Compound, Space group, System, Method, Remark, Result
sinoite (Si₂N₂O), -, "(N_O–v_O) defect complex, charge state +1", DFT (r2SCAN), such values missed their lab check, "initial-state ΔBE(N 1s) vs. defect-free crystal (single atom at r = 1.7 Å from defect center) -1.78 eV; initial-state contribution to the N 1s XPS binding-energy shift from the pristine crystal, averaged over 2 atoms 2.2 Å from the defect centre 1.12 eV; initial-state contribution to the N 1s XPS binding-energy shift from the pristine crystal, averaged over 2 atoms 2.7 Å from the defect centre 0.26 eV; initial-state contribution to the N 1s XPS binding-energy shift from the pristine crystal, averaged over 2 atoms 3.4 Å from the defect centre 1.56 eV; initial-state contribution to the N 1s XPS binding-energy shift from the pristine crystal, averaged over 2 atoms 3.7 Å from the defect centre 0.09 eV; initial-state ΔBE(O 1s) vs. defect-free crystal (single atom at r = 3.7 Å from defect center) 0.78 eV"
polar orthorhombic (Pca21) Hf0.25Zr0.75O2, -, "stress-free, one quasi-random Zr24Hf8O64 cell, single domain, axis 1 the long one and 3 along the polarization as counted from fluorite", DFT (LDA), not checked against measurements, elastic modulus C11 412 GPa; elastic modulus C22 401 GPa; elastic modulus C33 381 GPa; elastic modulus C23 135 GPa; elastic modulus C13 131 GPa; elastic modulus C12 169 GPa
reaction Co(acac)3(g) + 2/3 Si3H8(g) → CoSi2(s) + 2 CH3CCH(g) + 3 CH2CO(g) + 3 CO(g) + 37/6 H2(g), -, acac: acetylacetonate, ωB97M(2) with measured sublimation enthalpies and rev-vdW-DF2's formation energy of the solid, the same calculation in ωB97M-V missed its lab check, enthalpy change of the reaction at 298 K 9.67 eV
Σ37 (610)[001] symmetric tilt grain boundary in diamond-cubic Si, -, -, DFT (r2SCAN), "from thin grains and few k-points, so it can be tenths of an eV off", highest filled level measured from the bulk valence band maximum -0.23 eV; lowest empty level referenced to the bulk CBM 0.11 eV
wet-etch step in which F⁻(aq) cleaves the Ge-Ge bond of GeH(GeH₃)(SiH₃)-GeH₃ (cluster model of SiGe), -, "3 more waters included explicitly, 1 mol dm⁻³ etchant, proceeds directly with no adduct", ωB97M-V/C-PCM//B3LYP-D4, this method missed its lab check; ωB97M-V's barriers for Ge and SiGe are far above those from measured etch rates, "effective activation Gibbs energy at 25 °C (maximum rise above the lowest preceding minimum, reactants included) 159.7 kJ mol⁻¹; log₁₀(k_TST/s⁻¹) per bond (25 °C, [etchant] = 1 M) -15.2"
anatase TiO₂, I4₁/amd, "point defect Taᵢ, using elemental reference phases for the atomic chemical potentials", r²SCAN with HSE06 band edges, a lower state may be missing; an unsure finite-size correction; not checked against measurements, defect formation enthalpy with the Fermi energy at midgap -7.13 eV; lowest-formation-energy charge state at midgap 5 e
cubic NiSi₂, Fm3̄m, -, PBEsol on rescaled r²SCAN geometries, not checked against measurements, bulk Sharvin conductance per unit area in the [11̄0] direction at 300 K 0.584 ×10¹⁵ S/m²
w-AlN, -, "point defect P_N, charge +3, spin 1/2, about C1 symmetry, nucleus: Al with 4 N at 1.87 to 1.91 Å, 4.97 Å from the atom with the most spin", PBEsol on HSE06 geometries, "a lower, rearranged state exists; the isotropic part lacks core polarization", isotropic hyperfine parameter a for ²⁷Al 8.12 MHz; axial part b of the aluminum-27 hyperfine interaction (A∥ = A_iso + 2b) 2.09 MHz